DFT results

Sc2HfZrTi4Sb4 (Amm2) by r2SCAN => density 6.978 g/cm³, mean distance to the nearest neighbour 2.861 Å, lattice constant a 5.647 Å, lattice constant b 5.647 Å, lattice constant c 15.49 Å, mean distance from Hf to its 5 nearest neighbours 2.917 Å
Hf2Ir intermetallic (I4/mmm, #139) by AM05 => density of states within about 0.2 eV of the Fermi level 0.650 states/eV per atom, mean Fermi velocity 4.043 10⁵ m/s
ZrGe2 (P21/m) by r2SCAN => calculated band gap 0.00 eV; vs experiment: ZrGe2 (oC12 (ZrSi2), Cmcm): band gap = 0 eV (a metal, no gap)
TiHfN2O (I4mm, #107) by HSE06 => lattice constant a 3.872 Å, lattice constant c 10.41 Å, density 5.753 g/cm³, mean distance to the nearest neighbour 1.920 Å, mean distance from O to its 2 nearest neighbours 1.871 Å
Al3InAs2Sb2 (R3m, #160) by PBEsol => lowest optical phonon at the zone centre (negative if imaginary) 38.62 cm⁻¹
NaLi2BrI2 (I4/mmm), at 3 GPa by r2SCAN+D3(BJ) => lowest optical phonon at the zone centre (negative if imaginary) 51.05 cm⁻¹, mean electronic relative permittivity 3.691, long-wavelength refractive index (mean over directions) 1.921, birefringence (extraordinary less ordinary index) -0.023
InCaO2I (C2/m, #12) by HSE06 => calculated band gap 2.82 eV
molybdenum iron gallium nitride MoFe2GaN (P4/mmm, #123) by mBEEF => volume 11.7 Å³/atom
ordered CdS0.4Te0.6 (I-4m2, #119) by PBEsol+D3(BJ) => mean electron mass 0.07 m_e
Cd6ZnSe7 (R3m) by BEEF-vdW (remark: doubtful: it includes the strain energy of another functional's geometry) => energy of formation -0.61 eV/atom
silver scandium fluoride Ag2ScF5 (Immm, #71), at a pressure of 6 GPa by rev-vdW-DF2 => calculated band gap 1.40 eV
ordered CdSe0.5S0.5 (P3m1, #156), superlattice period 4 + 4 by PET-MAD-S 1.6+D3(BJ) (machine-learned potential) => volume 26.6 Å³/atom
tetraphosphorus triselenide (Pnma, #62) by PET-OMat-S+D3(BJ) (machine-learned potential) => volume 24.6 Å³/atom
GaSi2Ge (R3m, #160) by PET-OMat-S (machine-learned potential) => lowest optical phonon at the zone centre (negative if imaginary) 100.9 cm⁻¹
Al2Ga2N3P (P3m1, #156), at a pressure of 5 GPa by HSE06 => lowest optical phonon at the zone centre (negative if imaginary) 79.14 cm⁻¹
calcium titanium copper germanide CaTiCu2Ge (I-4m2, #119) by HISS => calculated band gap 0.00 eV